Simulation summary

* AmAsO4 (I41/a): DFT-HSE06 calculated band gap 3.56 eV
* RbBiCo2Cl8 (R-3): DFT-HSE06 calculated band gap 4.07 eV
* FrK4I5 (Immm): DFT-HSE06 calculated band gap 4.80 eV
* Zn2OS (I-42d): GW (G₀W₀@r2SCAN) calculated band gap 2.85 eV; vs lab value: ZnO0.5S0.5 (alloy): band gap = 2.6 eV (films by pulsed laser deposition and ALD)
* CsNbOBr4 (C2): DFT-HSE06 calculated band gap 2.86 eV
* YAgO2 (P63/mmc): DFT-r2SCAN calculated band gap 2.89 eV
* Y4Zn5Ge6 (Cmc21): DFT-HSE06 calculated band gap 0.00 eV
* HfS2 (R-3m): GW (G₀W₀@r2SCAN) calculated band gap 2.14 eV; vs lab value: HfS2 (P-3m1): band gap = 1.9 eV
* ZnSn2Se4 (C2): DFT-HSE06 calculated band gap 0.53 eV
* HfSbTe (Immm): DFT-HSE06 calculated band gap 0.00 eV
* C20H11F2NO2 (P-1): DFT-HSE06 calculated band gap 2.78 eV
* K2Mn3O7 (P-1): DFT-HSE06 calculated band gap 3.40 eV